V_O–H complex near the o-Hf₀.₅Zr₀.₅O₂(100)/a-SiO₂ interface, in orthorhombic Hf₀.₅Zr₀.₅O₂, 1.8 Å from interface 2 by r²SCAN (remark: one site in one model; the passivant doesn't stay bonded at the defect; its depth differs with its charge; not checked against measurements) -> binding energy (positive if bound) relative to interstitial H 6.2 Å into the orthorhombic Hf0.5Zr0.5O2 (Fermi level at the VBM of orthorhombic Hf0.5Zr0.5O2) 0.91 eV, binding energy (positive if bound) relative to interstitial H 6.2 Å into the orthorhombic Hf0.5Zr0.5O2 (Fermi level at mid-gap of orthorhombic Hf0.5Zr0.5O2) 0.91 eV